First-principles data

Cr segregant at the Ti-terminated Mo(110)/TiN(111) coincidence interface, on the highest-compression Mo site, 1 solute per 0.98 nm², 14:13 surface-cell ratio, 0.8° in-plane rotation, TiN under 0.2% and -2.7% strain | r2SCAN (remark: not checked against measurements; an idealized interface, with no sites tried inside the TiN) | segregation energy ΔE_seg from a bulk Mo substitutional site (negative if bound) 0.01 eV
free-standing GeO2(110) thin film (rutile, P42/mnm, 4 cation layers), 2×1 cell, 1 × (O → 2 Cl) on each face, 36 Å² cell | r2SCAN+rVV10 (remark: the same calculation in HSE06 missed its lab check; the k-mesh can miss a band edge) | ionization energy from the bulk VBM averaged over both surfaces 8.43 eV
SiO2 on (110)-oriented Si, Si dangling bond (backed by three Si, a centre of the Pb family) near the interface, 0.9 Å into the Si from interface 1, total charge 0, reaction: Si• + H2S → Si-SH + H | HSE06 (remark: one path at one site in one model; the bonds that change differ from those named; the released atom ends up bonded, not free; not checked against measurements) | transition-state energy relative to the isolated neutral dangling bond and gas-phase H2S 1.24 eV
wurtzite GaN [#186], pair made of a substitutional iron impurity at the gallium site and a substitutional arsenic impurity at the nitrogen site, ground-state structure at each charge state q | DD-r2SCAN (remark: not checked against measurements) | lowest principal value of the force dipole tensor at defect charge q = -1, Fermi level at the top of the valence band (positive when it dilates the crystal) 23.5 eV | middle of the three eigenvalues of the elastic dipole P, charge state q = -1, Fermi level pinned at the VBM, P > 0 for expansion 24.3 eV | largest eigenvalue of the defect force-dipole tensor at charge -1, with the Fermi level at the valence band edge (positive when the defect expands the lattice) 24.8 eV